Simulation summary

[HSE06//r²SCAN+rVV10] initially bare rutile SnO2(110), after adsorbing 7.0 HCl per nm², removal of one surface atom as H2O(g), 1.29 nm² cell (remark: not checked against measurements; a rebuilt layer, which a real surface needn't reach; an upper bound; sensitive to the slab's thickness): lowest removal energy found among the sites, with any ligands supplied by the surface = 0.60 eV
[RPBE//r²SCAN+rVV10] initially clean Cu(110) after adsorption of 16.7 Br atoms per nm², removal of one surface atom as CuBr2(g), 0.72 nm² cell (remark: not checked against measurements; a rebuilt layer, which a real surface needn't reach; an upper bound; r2SCAN+rVV10's magnetism here may be an artefact): lowest removal energy found among the sites, with any ligands supplied by the surface = 0.31 eV